DFT results

monoclinic GeHfSi₃Ti (C2) was studied in PET-OMat-S (machine-learned potential), where its formation energy from the elements equals -0.45 eV atom⁻¹.
Within r2SCAN+D3(BJ), K2AlH5 (P4/mmm) is found to have a formation energy from the elements of -0.34 eV atom⁻¹.
Na2CdGeSe4 (I-42m) was studied in PET-OMat-S (machine-learned potential), where its formation energy from the elements equals -0.71 eV atom⁻¹.
Within LDA, tetragonal Br₅ClCs₂Si (I4mm) is found to have a formation energy from the elements of -1.60 eV atom⁻¹.